DFT results

ωB97M-V//ωB97X-D3(BJ) gives the reactant complex of the gas-phase protolysis Rh(CH2CHCH2)(CO)2 + PH3 → Rh(PH2)(CO)2 + CH3CHCH2 (singlet) (remark: not checked against measurements) an enthalpy at 298 K relative to the separated reactants of -36.5 kJ/mol. RPBE//rev-vdW-DF2 gives the reaction IrH(CO)4* → Ir(CO)4* + H* on Ir(111) precovered with 7.8 O per nm² (1.03 nm² cell) (remark: the layer rearranges into a higher form than its reference, and a lower one may exist; an adsorbed state may be short-lived; the reactant is unbound in this method, so this means little) an activation barrier from the adsorbed reactant of 0.03 eV. r2SCAN meta-GGA gives a substitutional oxygen dopant in diamond-cubic germanium (at the experimental lattice constants, -1 charge state, C_2v symmetry) a mean distance from O to 2 Ge neighbours (for the defect's O, 64-site cell, one k-point) of 1.827 Å and a net spin moment of 1 μB. r²SCAN+rVV10 predicts that an isolated slab with 6 metal-atom layers built from bulk P21/c HfO₂ in the (1̄11) orientation (Al-doped at the slab center, 2 Al on Hf sites and 1 oxygen vacancy per 44 Å², unpassivated) (remark: not checked against measurements) has a mean change on doping in the bond vectors of cation layer 1 (counted from the surface, mean of both faces) of 0.08 Å, a mean change on doping in the bond vectors of cation layer 2 (counted from the surface, mean of both faces) of 0.14 Å and a mean change on doping in the bond vectors of cation layer 3 (counted from the surface, mean of both faces) of 0.36 Å.